InTe [P-6m2, No. 187], two-dimensional crystal, 2 layers thick
functional: optB86b-vdW
E_vac − E_CBM: 4.23 eV

tetragonal CsReO4(001) surface [I41/amd, No. 141], thickness t = 14.7 Å
functional: DFT (LDA)
E_vac − E_CBM: 3.52 eV

BiAsSeTe2 [R3m], sheet, 2 layers
functional: r²SCAN+D4
remark: doubtful
E_vac − E_CBM: 4.59 eV

SnGe3 [R3m], (11-20) surface, 8.3 Å film, hydrogen-capped
functional: DFT (PBE)
E_vac − E_CBM: 3.68 eV